Calculated properties

formula	system	method	remark	isotropic ²⁷Al HFCC [MHz]	b(²⁷Al) = (A∥ − A_iso)/2 [MHz]
w-AlN	complex of substitutional carbon on the nitrogen site and substitutional zinc on the aluminum site, charge -1, spin 1/2, about C3v symmetry, nucleus: Al with 4 N at 1.86 to 1.90 Å, 4.89 Å from the atom with the most spin, mean of 3 alike	r²SCAN on HSE06 geometries	the isotropic part lacks core polarization	4.87	0.89